DFT results

| Crystal | Functional | Result |
|---|---|---|
| vacancy-containing Ir Σ9(221) GB (host atom missing from the site with large free volume) | HSE06 (our DFT code, on a learned potential's structure, coarse mesh) | GB segregation energy E_seg per defect -1.57 eV; boundary energy γ 1.68 J/m² |
| Σ27(115) Rh GB with P_i in cavity 1 | r²SCAN | GB segregation energy E_seg per defect -1.77 eV; boundary energy γ -0.1 J/m²; excess volume ΔV/A 0.677 angstrom |
| (10-13) boundary between ruthenium grains with interstitial oxygen impurities in cavities 1 and 2 | PET-MAD (a learned potential) | GB segregation energy E_seg per defect -0.54 eV; excess volume ΔV/A 0.597 angstrom |
| Σ5(210) boundary in copper modeled in a 2-fold cell with an interstitial sulfur impurity at site 1 | r²SCAN | GB segregation energy E_seg per defect -1.01 eV; boundary energy γ 0.44 J/m²; excess volume ΔV/A 0.810 angstrom; resistance-area product 0.649 fΩ m² |
| a Σ3(111) grain boundary in W with its tight atom taken out, in a 2-fold cell | PET-MAD (a learned potential) | GB segregation energy E_seg per defect -2.33 eV; excess volume ΔV/A 0.352 angstrom |
| a (10-11) grain boundary in Ru with C in hole 1 | r2SCAN (VASP, on a learned potential's structure, cutoff ev: 450, mesh ang: 32, semicore: True) | GB segregation energy E_seg per defect -0.65 eV |
| Σ7(123) grain boundary in Mo with S at interstitial site 2 | r²SCAN | GB segregation energy E_seg per defect -2.78 eV; excess volume ΔV/A 0.745 angstrom |
| a (10-14) grain boundary in Ru with S in hole 1 | r²SCAN | GB segregation energy E_seg per defect -2.70 eV; boundary energy γ 0.28 J/m²; excess volume ΔV/A 0.572 angstrom |